substitutional Se on Si site 2, coordinated by 5 Ti and 2 Si, on the film side of the interface between Si and amorphous Ti0.50Si0.50 (wide sample 4) by PET-MAD (a learned potential, unrelaxed) -> segregation energy from the bulk -1.41 eV
Sb-for-Ge substitution in the amorphous layer of the Ti0.50(Si,Ge)0.50/Si0.5Ge0.5 junction (wide sample 9, site 5, local environment: 2 Ti, 2 Ge, 2 Si) by HSE06 + SOC -> segregation energy from the bulk -1.24 eV, shift of the electron barrier -0.0266 eV
Se_Si defect coordinated to 1 Ge and 3 Si at site 1 in plane 5 of Si0.5Ge0.5/a-Ti0.33(Si,Ge)0.67 junction sample 4 by r²SCAN (VASP, relaxed) -> segregation energy from the bulk -0.0558 eV, shift of the electron barrier -0.448 eV, volume added by the dopant 8.41 Å³
Ga substituting for Si in plane 3 (site 2, 4 Si neighbors) at the a-Ti0.50Si0.50/Si interface, sample 11 by r²SCAN (our DFT code, unrelaxed) -> segregation energy from the bulk -0.819 eV, shift of the electron barrier 0.299 eV